compound & symmetry & theory & photon-energy span of the optically clear window above the lowest-lying plasmon mode [eV] & energy width of the hyperbolic regime [eV] & CIELAB chroma C*$_{ab}$ & lightness index L* & a* & yellowness (b*) \\
\hline
tetragonal Li$_{4}$CuZnSi$_{2}$ & I$\bar{4}$2d, tetragonal & DFT (r2SCAN) & 0.66 & 0.00 & 27 & 57 & -7 & -26 \\